Cs5CuSb2 [R-3m] by MVS => harmonic mean of the directional hole effective masses 1.056 mₑ